First-principles data

At the DD-PBE0 on HSE06 geometries level, interstitial H next to interstitial N in 4H-SiC (space group P63mc) (4H polytype, charge +1, spin 1/2, about Cs symmetry, nucleus: Si with 1 N at 1.77 Å and 3 C at 1.82 to 1.88 Å, 1.77 Å from the atom with the most spin) (remark: the isotropic part lacks core polarization) shows an A<sub>iso</sub>(²⁹Si) of 12.0 MHz and a b(²⁹Si) (A∥ = a + 2b) of -0.21 MHz.
According to hybrid DFT (HSE06), C on Si's site next to a vacancy of Si in diamond cubic Si (space group Fd-3m) (charge -1, spin 1/2, about Cs symmetry, nucleus: Si with 4 Si at 2.35 to 2.36 Å, 5.88 Å from the atom with the most spin) (remark: the isotropic part lacks core polarization) has an A<sub>iso</sub>(²⁹Si) of -13.0 MHz and a b(²⁹Si) (A∥ = a + 2b) of -1.91 MHz.
At the DD-PBE0 on HSE06 geometries level, a Mn dopant on a Si site (Mn<sub>Si</sub>) in β-trisilicon tetranitride (space group P6<sub>3</sub>/m) (charge 0, spin 3/2, about Cs symmetry, nucleus: Si with 4 N at 1.69 to 1.74 Å, 2.97 Å from the atom with the most spin, mean of 2 alike) (remark: the isotropic part lacks core polarization) shows an A<sub>iso</sub>(²⁹Si) of -7.14 MHz and a b(²⁹Si) (A∥ = a + 2b) of -0.73 MHz.
According to PBEsol on HSE06 geometries, a N vacancy (V<sub>N</sub>) in sinoite (disilicon dinitride oxide) (charge 0, spin 1/2, about C1 symmetry, nucleus: Si with 1 O at 1.65 Å and 2 N at 1.77 Å, 2.77 Å from the atom with the most spin) (remark: a lower, rearranged state exists; the state is in doubt; the isotropic part lacks core polarization) has an A<sub>iso</sub>(²⁹Si) of 17.3 MHz and a b(²⁹Si) (A∥ = a + 2b) of -7.90 MHz.
According to DD-PBE0 on HSE06 geometries, a Tc dopant on a Si site (Tc<sub>Si</sub>) in low quartz (silicon(IV) oxide) (charge +2, spin 1/2, about C2 symmetry, nucleus: Si with 4 O at 1.60 to 1.64 Å, 4.39 Å from the atom with the most spin, mean of 2 alike) (remark: the isotropic part lacks core polarization) has an A<sub>iso</sub>(²⁹Si) of -0.16 MHz and a b(²⁹Si) (A∥ = a + 2b) of -0.18 MHz.